[transition-state theory on r2SCAN+rVV10] hydrogen-terminated Si(110) surface, reaction GaCl3(g) + H* → GaCl2* + HCl(g) (exchange with a surface group; the two bonds swap partners) at a surface Si atom, cell cross-section 1.25 nm² parallel to the surface (remark: not checked against measurements; a higher saddle may lie on the way; other bonds change too): log10(k/s⁻¹) from the adsorbed state at 800 °C = 6.6, log10(k/s⁻¹) from the adsorbed state at 1000 °C = 7.6
[transition-state theory on r2SCAN+rVV10] α-quartz SiO₂(0001) with a silanol number of 9.7 OH/nm² (all geminal), etch step (*O)2SiF2 + H2O(g) + H2O(g) → (*O)SiF2(OH) + *OH + H2O(g) (H2O breaking the Si-O back bond, with a second H2O as the proton's relay), computational cell spanning 1.44 nm² in the surface plane (remark: this method missed its lab check on barriers): log10(k/s⁻¹) for barrier crossing from the adsorbed state at 25 °C = -11.5, log10(k/s⁻¹) for barrier crossing from the adsorbed state at 250 °C = -2.4, log10(k/s⁻¹) for barrier crossing from the adsorbed state at 600 °C = 2.2
[transition-state theory on r2SCAN+rVV10] β-Si₃N₄ (0001) surface with NH₂ and NH densities of 6.0 and 6.0 nm⁻², respectively, reaction N-SiH3* + NH3 → N-SiH2(NH2)* + H2 (co-reactant's ligand exchange; following N-H* + SiH3(NiPr2) → N-SiH3* + HNiPr2; the grafted Si is bonded to one NH of the surface), cell cross-section 1.50 nm² parallel to the surface (remark: this method missed its lab check on barriers): log10(k/s⁻¹) from the adsorbed state at 300 °C = -2.2, log10(k/s⁻¹) from the adsorbed state at 400 °C = -0.6
[transition-state theory on HSE06-D3(BJ)//r2SCAN+rVV10] Si(001)-(2×1) with all other surface sites capped by Cl, reaction H* + H* → H2(g) (recombinative desorption) at the two atoms of one dimer (Si-H and Ge-H), cell cross-section 2.36 nm² parallel to the surface (remark: r2SCAN+rVV10 missed its lab check on barriers; a higher saddle may lie on the way; other bonds change too; the surface rearranged as it relaxed): lg(k/s⁻¹) at 400 °C = -2.8, lg(k/s⁻¹) at 600 °C = 0.9, lg(k/s⁻¹) at 800 °C = 3.3, lg(k/s⁻¹) at 1000 °C = 4.9
[transition-state theory on RPBE//r2SCAN+rVV10] uncovered Mo(110) surface, reaction ZnEt* → Zn* + Et* (further dissociation; following ZnEt2 → ZnEt* + Et*; the grafted Zn is bonded to three Mo of the surface), cell cross-section 1.12 nm² parallel to the surface (remark: not checked against measurements): lg(k/s⁻¹) at 100 °C = 3.8, lg(k/s⁻¹) at 200 °C = 5.6, lg(k/s⁻¹) at 300 °C = 6.7, lg(k/s⁻¹) at 400 °C = 7.5
[transition-state theory on RPBE//r2SCAN+rVV10] otherwise hydrogen-terminated 4H-SiC(0001) surface with steps one bilayer high, reaction PH2* → PH* + H* (decomposition of an adsorbed fragment; the group's H moves to a surface C atom that is two bonds from its site) at two neighbouring atoms of a step's edge (C-PH2 and bare C), cell cross-section 2.62 nm² parallel to the surface (remark: r2SCAN+rVV10 missed its lab check on barriers): lg(k/s⁻¹), path start → TS, at 1100 °C = 11.4, lg(k/s⁻¹), path start → TS, at 1350 °C = 11.6, lg(k/s⁻¹), path start → TS, at 1600 °C = 11.8